Simulation summary

According to r²SCAN, Co2Si-type distrontium germanide (element: Ge) has a mean screening shift of Ge 3d5/2 of -0.08 eV.